Computed values

r2SCAN gives rhombohedral WIn<sub>6</sub>O<sub>12</sub> (R-3, #148) (remark: without LO-TO splitting) a maximum zone-center phonon frequency (no LO-TO splitting) of 819 cm⁻¹.
PET-OMAD-S (machine-learned potential) gives monoclinic LiYS<sub>2</sub> (P2/m, #10) (remark: without LO-TO splitting) a maximum zone-center phonon frequency (no LO-TO splitting) of 389 cm⁻¹.
PET-OMat-S (machine-learned potential) gives LaAg3Zn (Cm) (remark: without LO-TO splitting) a maximum zone-center phonon frequency (no LO-TO splitting) of 198 cm⁻¹.
r2SCAN predicts that Y4NbV3Si4 (I-42m) (on the lattice of Sc4NbV3Si4) (remark: without LO-TO splitting) has a maximum zone-center phonon frequency (no LO-TO splitting) of 415 cm⁻¹.
r2SCAN predicts that AgAl3As2Te2 (P-4m2) (remark: without LO-TO splitting) has a maximum zone-center phonon frequency (no LO-TO splitting) of 377 cm⁻¹.
HSE06 gives LiTi2IO6 (R3) (remark: without LO-TO splitting) a maximum zone-center phonon frequency (no LO-TO splitting) of 778 cm⁻¹.
HSE06 predicts that rhombohedral PbCsBr<sub>3</sub> (R-3c, #167) (remark: without LO-TO splitting) has a maximum zone-center phonon frequency (no LO-TO splitting) of 154 cm⁻¹.
r2SCAN gives orthorhombic Rh<sub>3</sub>V<sub>2</sub> (Immm, #71) (under an applied pressure of 12 GPa) (remark: without LO-TO splitting) a maximum zone-center phonon frequency (no LO-TO splitting) of 289 cm⁻¹.
PBEsol predicts that tetragonal Ag<sub>2</sub>AuMg<sub>3</sub> (P4/mmm, #123) (remark: without LO-TO splitting) has a maximum zone-center phonon frequency (no LO-TO splitting) of 269 cm⁻¹.
PBEsol gives orthorhombic Ru<sub>4</sub>Sr<sub>2</sub>Si<sub>2</sub>AsP (Amm2, #38) (under uniaxial strain of -3% in the [010] direction, other dimensions fixed) (remark: without LO-TO splitting) a maximum zone-center phonon frequency (no LO-TO splitting) of 407 cm⁻¹.
vdW-DF-C09 predicts that tetragonal Cu<sub>2</sub>Mo (I4/mmm, #139) (remark: without LO-TO splitting) has a maximum zone-center phonon frequency (no LO-TO splitting) of 243 cm⁻¹.
r2SCAN gives Na2InGaH4 (Amm2) (+2.4% uniaxial strain along [001]) (remark: without LO-TO splitting) a maximum zone-center phonon frequency (no LO-TO splitting) of 1661 cm⁻¹.